## CdAl4Sb4Te (space group R3m)
SCAN+rVV10 results
directional harmonic mean hole mass ⟨1/m_h*⟩⁻¹: 0.213 m0